{"formula": "orthorhombic intermetallic Mn5Fe3", "sg": "Cmmm, #65", "case": "neutral interstitial nitrogen atom, Mn-rich environment, 32 atoms per supercell", "xc": "PET-OMat-S (machine-learned potential)", "ΔEf [eV]": -0.7}